First-principles data

| formula | system | theory | remark | result |
|---|---|---|---|---|
| V_O + H near the interface of a-ZrO₂ on a-Al₂O₃ | 0.9 Å into the amorphous Al2O3 from interface 1 | HISS | one site in one model; includes a wider rearrangement of the stack; not checked against measurements | binding energy (positive if bound) relative to a free H atom (charge 0 before and after) 2.73 eV; binding energy (positive if bound) relative to a free H atom (Fermi level at the CBM of amorphous ZrO2) 2.73 eV |
| La on Al's site with added H near the interface of amorphous Al2O3 on amorphous InGaZnO4 | 1.1 Å into the amorphous Al2O3 from interface 1 | hybrid DFT (HSE06) | one site in one model; includes a wider rearrangement of the stack; not checked against measurements | binding energy (positive if bound) relative to a free H atom (Fermi level at the VBM of amorphous InGaZnO4) 5.68 eV; binding energy (positive if bound) relative to a free H atom (Fermi level at mid-gap of amorphous InGaZnO4) 4.37 eV; binding energy (positive if bound) relative to a free H atom (Fermi level at the CBM of amorphous InGaZnO4) 3.06 eV |
| Si DB (N_3 back-bonds) with added H, Si₃N₄ on polar Al₀.₂₅Ga₀.₇₅N, near-interface | 1.0 Å into the amorphous Si3N4 from interface 2, the N face, (000-1), of Al0.25Ga0.75N against Si3N4 | hybrid DFT (HSE06) | one site in one model; a lower structure may be missing; a form with H as a separate proton is probably lower; not checked against measurements | binding energy (positive if bound) relative to a free H atom (charge 0 before and after) 3.94 eV; binding energy (positive if bound) relative to a free H atom (Fermi level at the VBM of Al0.25Ga0.75N) 0.70 eV |
| (W_Ga + H) near the a-SiO₂/a-InGaZnO₄ interface (model 2) | 1.8 Å into the amorphous InGaZnO4 from interface 1 | HISS | one site in one model; includes a wider rearrangement of the stack; an unsure charge correction; the passivant doesn't stay bonded at the defect; not checked against measurements | binding energy (positive if bound) relative to a free H atom (charge +3 before and after) 1.79 eV; binding energy (positive if bound) relative to a free H atom (Fermi level at the VBM of amorphous InGaZnO4) 5.66 eV; binding energy (positive if bound) relative to a free H atom (Fermi level at mid-gap of amorphous InGaZnO4) 3.88 eV; binding energy (positive if bound) relative to a free H atom (Fermi level at the CBM of amorphous InGaZnO4) 2.75 eV |